Calculated properties

crystal, symmetry, system, theory, result
Cs2PdI6, Fm-3m, holes, HSE06 with spin–orbit coupling, "max. power factor/τ (Seebeck magnitude ≥ 100 μV/K, T = 300 K) 16 ×10¹⁰ W/(m K² s)"
Al4CdAs4Se, R3m, holes, HSE06 with spin–orbit coupling, maximum power factor per unit relaxation time (PF/τ) at 300 K 6.6 ×10¹⁰ W/(m K² s); maximum power factor per unit relaxation time (PF/τ) at 600 K 23 ×10¹⁰ W/(m K² s); maximum power factor per unit relaxation time (PF/τ) at 900 K 44 ×10¹⁰ W/(m K² s)
SnGeTe2, Pnma, electrons, HSE06 with spin–orbit coupling, "max. power factor/τ (Seebeck magnitude ≥ 100 μV/K, T = 300 K) 7.3 ×10¹⁰ W/(m K² s); max. power factor/τ (Seebeck magnitude ≥ 100 μV/K, T = 600 K) 23 ×10¹⁰ W/(m K² s); max. power factor/τ (Seebeck magnitude ≥ 100 μV/K, T = 900 K) 54 ×10¹⁰ W/(m K² s)"
Ba5Nb2O9(O2), C2/c, holes, HSE06 with spin–orbit coupling, maximum power factor per unit relaxation time (PF/τ) at 300 K 5.3 ×10¹⁰ W/(m K² s); maximum power factor per unit relaxation time (PF/τ) at 600 K 6.5 ×10¹⁰ W/(m K² s); maximum power factor per unit relaxation time (PF/τ) at 900 K 5.8 ×10¹⁰ W/(m K² s)